First-principles data

compound, case, theory, remark, result
polar orthorhombic (Pca21) ZrO₂ with Er on 6.25% of the cation sites and compensating vacancies on 1.56% of the O sites, "(001) film at -2% biaxial strain, one quasi-random Zr30Er2O63 cell, single domain, axis 1 the long one and 3 along the polarization as counted from fluorite", DFT-LDA, not checked against measurements; functionals disagree widely, "clamped-film piezoelectric coefficient d33,f along the film normal -2.63 pm/V"
polar orthorhombic (Pca21) ZrO₂ with Bi on 18.8% of the cation sites and compensating vacancies on 4.69% of the O sites, "stress-free, one quasi-random Zr26Bi6O61 cell, single domain, axis 1 the long one and 3 along the polarization as counted from fluorite", DFT (PBEsol), not checked against measurements; a more distorted form of the stress-free polar phase is lower, "d33,f (clamped film, along c) -4.33 pm/V"
wurtzite AlN with In on 16.7% of the cation sites, "(0001) film at +2% biaxial strain, one quasi-random Al40In8N48 cell, single domain", r2SCAN meta-GGA, the same calculation in r2SCAN+rVV10 missed its lab check, "clamped-film piezoelectric coefficient d33,f along the film normal 5.44 pm/V"
polar orthorhombic (Pca21) HfO₂ with Gd on 6.25% of the cation sites and compensating vacancies on 1.56% of the O sites, "(111) film at -1% biaxial strain, one quasi-random Hf30Gd2O63 cell, single domain, axis 1 the long one and 3 along the polarization as counted from fluorite", DFT (PBEsol), not checked against measurements, "clamped-film piezoelectric coefficient d33,f along the film normal -2.52 pm/V"